LDA gives tetragonal Hf2TiRh (P4/mmm) a heat of formation of -0.48 eV per atom.

r2SCAN+D3(BJ)-ATM predicts that Li2AcBS4 (I-42m) has a heat of formation of -1.62 eV per atom.

HSE06 predicts that tetragonal Ta4GaSi (I422) (remark: doubtful: it includes the strain energy of another functional's geometry) has a heat of formation of -0.50 eV per atom.

PET-OMAD-S (machine-learned potential) predicts that orthorhombic Zr4CN3 (Pmmm) has a heat of formation of -1.75 eV per atom.

SevenNet-l3i5+D3(BJ) (machine-learned potential) gives monoclinic TaNbO2Br4I2 (Cm) a heat of formation of -1.48 eV per atom.

PBEsol gives monoclinic CsTaOBr2Cl2 (C2) a heat of formation of -1.83 eV per atom.

RPA@r2SCAN gives IrNiCuAl (F-43m) a heat of formation of -0.39 eV per atom.

r2SCAN-L predicts that hexagonal AlP (P-6m2) has a heat of formation of -0.12 eV per atom. Experiment gives AlP (cubic, F-43m) a formation enthalpy of -164.4 kJ/mol (298 K).

PBEsol gives cubic Sr4Te3S (Pm-3m) a heat of formation of -1.78 eV per atom.

r2SCAN predicts that tetragonal AuCu2SbS4 (I-42m) has a heat of formation of -0.20 eV per atom.

r2SCAN+SOC predicts that TiPd2Sb (P4/mmm) has a heat of formation of -0.52 eV per atom.

MACE-MPA-0 (machine-learned potential) gives tetragonal BeZnSnPbAs4 (I-4) a heat of formation of -0.10 eV per atom.